DFT results

At the r²SCAN+rVV10 shifted to the HSE06 gap level, TlGeS₂ in Pnma shows a calculated onset above band gap of 0.27 eV, an onset of direct absorption at 10 per μm of 2.91 eV, a direct absorption at 589 nm of 0.00 per μm and an efficiency of an ideal solar cell 0.5 μm thick by direct absorption of 13.4 %.